Compound	Space group	Method	Result
Rb₄Sm₃NpS₈	R3̄m	r2SCAN+rVV10	electron effective mass 0.56 m_e
Ba₁₂V₄O₁₉	C2/m	r2SCAN+U	formation energy -2.86 eV/atom
C₉H₁₄CdKN₃O₁₀	P1̄	r2SCAN+rVV10	elastic constant (C11) 32.6 GPa; elastic constant (C12) 24.8 GPa; elastic constant (C13) 23.5 GPa; elastic constant (C22) 49.0 GPa; elastic constant (C23) 35.5 GPa; elastic constant (C33) 66.3 GPa
KPt3AlO8	Cm	DFT-r2SCAN	energy above hull 0.0 meV/atom; cohesive energy 4.74 eV/atom; density 8.52 g/cm³; formation energy with spin-orbit coupling -1.354 eV/atom
C₁₀H₁₀N₂O₄	P2₁/c	r2SCAN + spin-orbit coupling	valence spin splitting 0.00 meV; valence spin splitting coefficient α 0.00 eV Å; conduction spin splitting 0.00 meV; conduction spin splitting coefficient α 0.00 eV Å
C₂H₃N₅O₂	P2₁2₁2₁	r2SCAN+rVV10	nearest neighbours (H–N) 1.04 Å; nearest neighbours (C–H) 1.08 Å; nearest neighbours (O–N) 1.24 Å; nearest neighbours (C–N) 1.31 Å; nearest neighbours (N–N) 1.33 Å
CaIrZn2	Cmcm	DFT-r2SCAN	mean Bader basin volume (Ca) 13.9 Å³; mean Bader basin volume (Ir) 26.4 Å³; mean Bader basin volume (Zn) 17.7 Å³
La₂CoIr	Amm2	DFT-r2SCAN	states at Fermi level with spin-orbit coupling 0.62 per eV per atom; cohesive energy with spin-orbit coupling 5.02 eV/atom